r²SCAN+rVV10 predicts that Y-doped rutile TiO2 with 2 Y replacing Ti and 1 O vacancy per 8 formula units (lowest arrangement found, (110) film clamped to the lattice of IrO2, space group Cm, the ideal rutile cell's axes a ≤ b) (remark: not checked against measurements; the rutile cell may be better seen as another phase, as it has trigonal-prismatic sites; the rutile cell is partly reconstructed; for one orientation of the dopants) has a volume per f.u. of 34.00 Å^3 and a largest cell-angle deviation Δθ_max from 90° of 10.4 °.